{"formula": "4H-SiC", "sg": "P63mc", "case": "B on Si's site next to Be on Si's site, 4H polytype, charge 0, spin 1/2, on the hexagonal site of Si and the hexagonal site of Si, about C1 symmetry, nucleus: Si with 4 C at 1.86 to 1.90 Å, 1.86 Å from the atom with the most spin", "xc": "DD-PBE0 on HSE06 geometries", "remark": "the cell is far too small for this state; the isotropic part lacks core polarization", "²⁹Si isotropic hyperfine coupling constant [MHz]": 7.61, "²⁹Si anisotropic HFCC A_aniso (A∥ = A_iso + 2A_aniso) [MHz]": -0.12}
{"formula": "beta-Si₃N₄", "case": "iridium interstitial, charge 0, spin 1/2, about C1 symmetry, nucleus: Si with 4 N at 1.72 to 1.77 Å, 2.69 Å from the atom with the most spin", "xc": "PBEsol on HSE06 geometries", "remark": "the isotropic part lacks core polarization", "²⁹Si isotropic hyperfine coupling constant [MHz]": 1.26, "²⁹Si anisotropic HFCC A_aniso (A∥ = A_iso + 2A_aniso) [MHz]": -0.37}
{"formula": "c-Si", "case": "gold-manganese pair (Au_{Si}–Mnᵢ), charge 0, spin 2, about Cs symmetry, nucleus: Si with 3 Si at 2.33 to 2.38 Å, 1 Au at 2.47 Å and 1 Mn at 2.73 Å, 2.73 Å from the atom with the most spin, mean of 2 alike", "xc": "r2SCAN on HSE06 geometries", "remark": "sensitive to the k-mesh; the isotropic part lacks core polarization", "²⁹Si isotropic hyperfine coupling constant [MHz]": 16.8, "²⁹Si anisotropic HFCC A_aniso (A∥ = A_iso + 2A_aniso) [MHz]": 4.03}
{"formula": "hafnon (HfSiO₄)", "case": "iron substituting for hafnium, charge -1, spin 5/2, about D2d symmetry, nucleus: Si with 4 O at 1.62 to 1.63 Å, 3.56 Å from the atom with the most spin, mean of 4 alike", "xc": "r2SCAN on HSE06 geometries", "remark": "the isotropic part lacks core polarization", "²⁹Si isotropic hyperfine coupling constant [MHz]": -2.61, "²⁹Si anisotropic HFCC A_aniso (A∥ = A_iso + 2A_aniso) [MHz]": -0.57}
{"formula": "alpha-quartz SiO₂", "sg": "P3₂21", "case": "gallium-sodium pair (Ga_{Si}–Naᵢ), charge +1, spin 1/2, about C1 symmetry, nucleus: Si with 4 O at 1.59 to 1.70 Å, 1.7 Å from the atom with the most spin", "xc": "DFT-HSE06", "remark": "HSE06, which gave the structure, may spread the hole too far; the isotropic part lacks core polarization", "²⁹Si isotropic hyperfine coupling constant [MHz]": 29.5, "²⁹Si anisotropic HFCC A_aniso (A∥ = A_iso + 2A_aniso) [MHz]": -0.66}